First-principles data

Task: estimate the r²SCAN+rVV10 on r²SCAN geometries result for an extra Co atom in amorphous MgSiO3 (mean over cells' lowest sites) (remark: not checked against measurements; a learned potential made the glass; inside a band).
Answer: (3+/2+) thermodynamic transition level above the valence band edge -0.08 eV

Task: estimate the r2SCAN result for a Ga atom (bonded to 4 O; 3.29 Å from the defect) at interstitial H (charge +1; as a hydroxyl; nearest metals Zn at 2.3 Å, Ga at 2.4 Å, Zn at 2.5 Å, Ga at 2.6 Å and Zn at 3.1 Å) in amorphous In-Ga-Zn-O (In:Ga:Zn = 1:1:4) (remark: such values missed their lab check; a learned potential made the glass; includes a lasting rearrangement of the glass).
Answer: ⁷¹Ga QCC (C_Q) 11.4 MHz and asymmetry parameter η of the electric field gradient tensor 0.74